Calculated properties

* wurtzite AlN (space group P63mc), Li on Al's site next to a vacancy of N, charge -2, spin 1/2, about Cs symmetry, nucleus: Al with 3 N at 1.90 to 1.92 Å, with the most spin: DD-PBE0 on HSE06 geometries ²⁷Al CQ -1.45 MHz, Voronoi atomic spin population ρ 0.261 electrons
* alpha-Al2O3, Os on the Al site (Os(Al)), charge 0, spin 1/2, about C3 symmetry, nucleus: Al with 6 O at 1.85 to 1.97 Å, 2.81 Å from the atom with the most spin, mean of 3 alike: PBEsol on HSE06 geometries ²⁷Al CQ -1.73 MHz, Voronoi atomic spin population ρ 0.002 electrons